DFT results

compound  system  method  remark  result
Cl-terminated Ge(100)-(2×1) (one Cl per dimer atom)  etch step (*Ge)2GeCl2 + HF(g) → (*Ge)GeCl2F + *GeH (HF breaking the Ge-Ge back bond; once the site has reacted with 1 Cl2), 1.28 nm² slab model  RPBE//r2SCAN+rVV10  not checked against measurements; includes the strain of a crowded layer  energy change on adsorption of the intact reactant (negative if bound) 0.19 eV; reaction energy from separated reactants to product -0.14 eV
amorphous SiO2 terminated with free OH groups at 1.4 per nm²  etch step (*O)2SiF2 + Cl2(g) → (*O)SiClF2 + *OCl (Cl2 breaking the Si-O back bond; once the site has reacted with 1 HF), reacting Si: initial d(Si-F) = 1.58, 1.58 Å, d(Si-O) = 1.59, 1.61 Å, 1.61 Å bond broken, 1.45 nm² supercell  HSE06-D3(BJ)//r2SCAN+rVV10 with a ωB97M-V cluster correction  not checked against measurements; one patch of a glass that a learned potential made; one site of one small amorphous model; the surface is metastable, as it has a lower form  energy change on adsorption of the intact reactant (negative if bound) -0.36 eV
(0001)-oriented GaN with −3.0% in-plane lattice strain and an otherwise H-covered surface  reaction NH3(g) + CH3* → NH2* + CH4(g) (exchange with a surface group; the molecule's H atom bonds to the surface group's C atom, and the rest of the molecule stays on the surface) at a surface Ga atom, H coverage of 3/4 monolayer, adjacent Ga-H group, surface supercell of 0.99 nm²  RPBE//r2SCAN+rVV10  not checked against measurements  energy of adsorption before reaction, with negative values for bound states -1.12 eV; ΔE_rxn from the separated reactants to the separated products -0.73 eV; energy of the adsorbed products relative to the separated reactants, before desorption 0.01 eV
(-111) surface of monoclinic HfO2, hydroxylated with 2.3 terminal and 2.3 bridging OH per nm²  reaction O-ZrCl3* + H2O → O-ZrCl2(OH)* + HCl (co-reactant's ligand exchange; following O-H* + ZrCl4 → O-ZrCl3* + HCl; the grafted Zr is bonded to two O and one OH of the surface), lateral cell size 1.31 nm²  rev-vdW-DF2//r2SCAN+rVV10  not checked against measurements  energy change on reactant adsorption (adsorbed minus separated) -1.33 eV; ΔE_rxn (separated reactants → separated products) 0.33 eV; E_rxn at the preferred site among those considered (non-interacting reactants to non-interacting products) 0.01 eV; reaction energy ΔEr before product desorption, referenced to the separated reactants -0.18 eV; energy required to desorb the gaseous product 0.51 eV
β-Si3N4(0001) with 6.0 NH2 and 6.0 NH per nm²  reaction N-Zr(NH2)(NMe2)2* + NH3 → N-Zr(NH2)2(NMe2)* + HNMe2 (co-reactant's ligand exchange; following N-H* + Zr(NMe2)4 → N-Zr(NMe2)3* + HNMe2 and then N-Zr(NMe2)3* + NH3 → N-Zr(NH2)(NMe2)2* + HNMe2; the grafted Zr is bonded to one NH and one NH2 of the surface), 1.50 nm² cell  HSE06-D3(BJ)//r2SCAN+rVV10 with a ωB97M-V cluster correction  not checked against measurements; includes a rearrangement of the surface  energy change on reactant adsorption (adsorbed minus separated) -0.56 eV
a-Al2O3 with 7.2 F/nm²  ligand transfer F* + B(CH3)3 → CH3* + BF(CH3)2, which hands CH3 to a top Al atom (originally bonded to 2 O and 2 F), A = 1.11 nm² per surface cell  HSE06-D3(BJ)//r2SCAN+rVV10  not checked against measurements; one patch of a glass that a learned potential made; the surface is metastable, as it has a lower form  energy of adsorption before the reaction step (negative if bound) -0.49 eV; ΔE_rxn (separated reactants → separated products) 0.20 eV; ΔE from separated reactants to adsorbed products, prior to desorption -0.01 eV; energy change on desorption of the gaseous product 0.21 eV